{"formula": "silver metagermanate", "sg": "Cmc21", "xc": "PBE+D3(BJ)", "formation energy [eV per atom]": -0.8}
{"formula": "B3GaP4", "sg": "P-43m", "xc": "AM05", "formation energy [eV per atom]": -0.2}
{"formula": "CdSSeSn", "sg": "R3m", "xc": "r2SCAN", "formation energy [eV per atom]": -0.5}
{"formula": "YInH6O6", "sg": "P-6", "xc": "MACE-MPA-0 (machine-learned potential)", "formation energy [eV per atom]": -1.7}
{"formula": "Al4Co3", "sg": "Cm", "xc": "PBEsol", "formation energy [eV per atom]": -0.4}
{"formula": "SrHg2Si2", "sg": "Imm2", "xc": "PBE", "formation energy [eV per atom]": -0.1}
{"formula": "Ge4Ni3Tb3", "sg": "I-43d", "xc": "PBE", "formation energy [eV per atom]": -0.6}
{"formula": "TiNiCuLi", "sg": "P4mm", "xc": "AM05", "remark": "doubtful: it includes the strain energy of another functional's geometry", "formation energy [eV per atom]": -0.1}
{"formula": "AgPt", "sg": "P63/mmc", "xc": "PBE", "remark": "doubtful: it includes the strain energy of another functional's geometry", "formation energy [eV per atom]": 0.0}
{"formula": "ordered CuCl0.75Br0.25", "sg": "P4/mmm", "xc": "PET-MAD-S 1.6 (machine-learned potential)", "formation energy [eV per atom]": -0.1}
{"formula": "Ag10Cu2SbSn3", "sg": "Pm", "xc": "LAK", "remark": "doubtful: it includes the strain energy of another functional's geometry", "formation energy [eV per atom]": 0.1}
{"formula": "SnSiO3", "sg": "P2/c", "xc": "PBE", "remark": "doubtful: it includes the strain energy of another functional's geometry", "formation energy [eV per atom]": -2.1}